| Compound | Symmetry | System | Functional | Remark | Result |
|---|---|---|---|---|---|
| a-HfO₂ slab with 6.7 surface OH per nm² | - | reaction O-H* + HfCp(NMe2)3 → O-Hf(C5H5)(NMe2)2* + HNMe2 (HfCp(NMe2)3 = (cyclopentadienyl)tris(dimethylamido)hafnium) at a full inhibitor layer of butyl(dimethylamino)dimethylsilane (bound by SiMe2(nBu)(NMe2) + H* → SiC6H15* + C2H7N; 2.5 per nm²), less one molecule per cell,, supercell area of 1.19 nm² | r²SCAN+rVV10 | one patch of a glass that a learned potential made | Bader charge of the reacting O atom at the transition state -1.34 e; Bader charge of the reacting H atom at the transition state 0.56 e; Bader charge of the reacting Hf atom at the transition state 2.44 e; Bader charge of the reacting N atom at the transition state -1.24 e |
| SnNb₃S₆ | P6₃/mcm, hexagonal | r2SCAN-relaxed structure | r²SCAN + SOC + Boltzmann transport with a constant mean free path | the same calculation in r2SCAN missed its lab check; so anisotropic that a polycrystal's value can lie far from the mean; numerically unsure, as it hardly conducts in one direction | apparent carrier density from the size of the mean Hall coefficient at 295 K 0.389 ×10²² cm⁻³ |
| AlB2 | P6/mmm | averaged over orientations, single crystal with fully diffuse surfaces | r²SCAN + a Boltzmann size-effect model | not checked against measurements; its bulk resistivity comes from a calculation that missed its lab check | square-wire resistivity at 295 K (5 nm wide) 23.4 μΩ cm; square-wire resistivity at 295 K (10 nm wide) 13.7 μΩ cm; square-wire resistivity at 295 K (20 nm wide) 8.77 μΩ cm; square-wire resistivity at 295 K (50 nm wide) 5.74 μΩ cm |
| hexagonal 2H-WSe₂ (P63/mmc) with Se sites 1.56% occupied by N (5.0×10²⁰ dopants/cm³) | - | periodically doped bulk layered solid, neutral dopants, cell held at the pristine r2SCAN+rVV10 size and shape, no spin-orbit interaction | LAK on r²SCAN+rVV10 geometries | not checked against measurements; its carriers are neither clearly free nor bound | theoretical gap between the doped cell's filled and empty bands (at the sampled k-points) 0.001 eV |
| rupture of the Si–N bond of Si(OSiH₃)₃-NHSiH₃ (a model cluster for silicon oxynitride) by a water molecule with the aid of H₃PO₄ in aqueous solution | - | 3 additional explicit water molecules, 1 M etchant, associative mechanism | ωB97M-V/SMD//B3LYP-D4 | this method missed its lab check | Gibbs energy of the product complex relative to the separated reactants (25 °C) -17.7 kJ/mol |
| the midpoint of the slip by 1/6[11-2] on (111) in a random fcc Cu0.75Pt0.25 alloy | - | without segregation | r2SCAN | rough | expansion normal to the fault 0.05 Å |
| gaseous ZnCl(O2CH)⁺ | - | doublet, rearranged, cation of: chloro(formato)zinc | ωB97X-D3(BJ) | - | Zn-Cl distance 2.043 Å; shortest Zn-O distance 1.889 Å |
| Si at the Σ5 symmetric tilt grain boundary on the (210) plane with [001] tilt axis in fcc Cu | - | on the most open Cu site of the GB, 1 solute/0.86 nm² | r2SCAN | this method missed its lab check | segregation energy from a substitutional site in bulk Cu (negative if bound) 0.07 eV |